DFT results

Q: What does r2SCAN give for Co₃Sn₂Ge (P6/mmm)?
A: The V/N is 16 Å³/atom.

Q: What does r2SCAN+rVV10 give for KAlSn₅ (P3₁21)?
A: The mass per unit volume is 4.82 g/cm3, the formation energy ΔE_cp relative to the most competing phases is 62 meV atom⁻¹ and the cohesive energy is 3.25 eV/atom.

Q: What does r2SCAN give for the (110) surface of In₃GeO₆ (Ia3̄) (remark: perhaps lowered by a distortion)?
A: The E_surf is 0.4 J/m^2.

Task: estimate the DD-RSH-CAM result for MgC2 (P42/mnm).
Answer: computed bandgap 4.8 eV

Q: What does r2SCAN give for the (010) surface of CaLa3Rh4O14 (Pmma)?
A: The E_surf is 1.2 J/m^2.

Task: estimate the r2SCAN result for Gd₃LuGe₄O₁₄ (R3̄m) (temperature: 300).
Answer: four-phonon scattering rate of heat-carrying phonons normalized to their total rate at 300 K (Boltzmann equation, r2SCAN functional) 17.3 % and phonon mean free path at 50% cumulative lattice thermal conductivity at 300 K (BTE, r2SCAN) 12.9 nm

Task: estimate the r2SCAN result for Cu3TaTe4 (Fmm2).
Answer: mass per unit volume 6.88 g/cm3, formation energy ΔE_cp relative to the most competing phases 73 meV atom⁻¹ and cohesive energy 3.84 eV/atom

Task: estimate the r2SCAN+rVV10 result for Sr₉O₇ (P3̄m1).
Answer: incompressibility 61 GPa

Task: estimate the r2SCAN result for W₃Tc (Fm3̄m).
Answer: shear modulus 152 GPa and E 395 GPa

Q: What does r2SCAN give for Cs₃GaS₃ (C2/m)?
A: The computed direct gap E_g^dir is 3.11 eV.

Task: estimate the Boltzmann transport at a constant relaxation time (r2SCAN's bands fitted to HSE06's, with spin-orbit coupling) result for YBi (P6̄m2).
Answer: Seebeck coefficient S at 600 K and zero doping 24 μV/K, electron m*_cond at n = 10²⁰ cm⁻³ and 600 K 0.23 m_0, S (n-type, 10²⁰ cm⁻³, 600 K, constant τ) -37 μV/K, transport effective mass of holes for p = 10²⁰ cm⁻³ at 600 K 0.15 m_0, Seebeck coefficient at 600 K and a hole concentration of 10²⁰ cm⁻³ in the constant relaxation time approximation 63 μV/K and Fermi surface complexity factor at 600 K for an electron concentration of 10²⁰ cm⁻³ 10.9

Task: estimate the r2SCAN+rVV10 result for Hf4AsN4Cl2 (R-3m).
Answer: heat of formation -1.9 eV/atom

Task: estimate the r2SCAN result for Li₂Ge₂O₅ (Imm2).
Answer: incompressibility 62 GPa

Task: estimate the r2SCAN result for NaBa4Sc2B8O18ICl2 (P42nm).
Answer: largest e_33 over all crystal orientations 0.85 C/m2, maximum longitudinal piezoelectric coefficient d_33 10.7 pC/N, piezoelectric voltage coefficient g_33 along the direction of its maximum 126.5 mV m/N, maximum shear piezoelectric coefficient 11.1 pC/N, hydrostatic piezoelectric strain constant 5.3 pC/N and largest squared coupling factor of the longitudinal thickness mode 9.1 %

Task: estimate the r2SCAN result for HfTeSe (P3m1).
Answer: magnetic moment per atom 0.0 Bohr magnetons per atom

Task: estimate the r2SCAN result for Ga₄GeAs₃ (P4̄3m).
Answer: shear modulus 23 GPa and E 62 GPa